Simulation summary

the Ti2CrN3 (10-10) surface in P-3m1, no. 164 (5.1 Å film) was studied in DFT-PBEsol, where its surface energy equals 2.69 J/m2.
A neutral Si-site vacancy (next to 1 Si and 3 Sn) in SnSi3 in P-6m2, no. 187 (32-atom cell, Si-rich) was studied in LAK (remark: doubtful: it includes the strain energy of another functional's geometry), where its energy of formation equals 1.28 eV.
Within PW91, Pt5InPb in P4/mmm, no. 123 is found to have a mean density of states in a window of roughly ±0.4 eV centred on EF of 0.490 states/eV per atom.
Pt6AgAu5 in I4mm, no. 107 was studied in DFT-PBEsol, where its density equals 19.66 g/cm³, its mean NN distance equals 2.777 Å, its unit-cell parameter a equals 3.956 Å, its c lattice constant equals 24.43 Å, its average distance from Au to its 12 nearest neighbors equals 2.860 Å and its average distance from Ag to its 12 nearest neighbors equals 2.847 Å.
In the lab, Ag (Fm-3m) shows a mean surface energy of 1.14 J/m². the metallic silver (0001) surface in R-3m, no. 166 (4.9 Å film) was studied in DFT-PBE, where its surface energy equals 0.72 J/m2.
Within PBE+D3(BJ), the CsGeBr2Cl (010) surface in Cm, no. 8 (8.0 Å film) is found to have an ionization potential of 5.89 eV.
Within DFT-PBEsol, the In3AsSb2 (10-10) surface in P-3m1, no. 164 (10.6 Å film) is found to have a work function of 4.33 eV.
the L10 NiPt (110) surface (5.7 Å film) was studied in vdW-DF-cx, where its surface energy equals 2.82 J/m2.
In2GaAlN4 in P3m1 was studied in DFT-PBE, where its unit-cell parameter a equals 3.372 Å, its c lattice constant equals 11.05 Å, its density equals 5.836 g/cm³, its mean NN distance equals 2.014 Å and its minimum distance between any two atoms equals 1.882 Å.
Within DFT-PBEsol, a neutral Mo-site vacancy in MoWN2 in P-6m2, no. 187 (32-atom cell) is found to have a mean density of states in a window of roughly ±0.4 eV centred on EF of 0.478 states/eV per atom.
A neutral Si-site vacancy (site 5 of 9) in GeSi9C4 in Cm, no. 8 (42-atom cell) was studied in DFT (LDA), where its mean density of states in a window of roughly ±0.4 eV centred on EF equals 0.158 states/eV per atom.
Neutral antisite Bi on the Sb sublattice in La4BiSb3 in Pm-3m, no. 221 (32-atom cell, from the pure elements) was studied in PBEsol+D3 (remark: doubtful: it includes the strain energy of another functional's geometry), where its energy of formation equals 0.31 eV.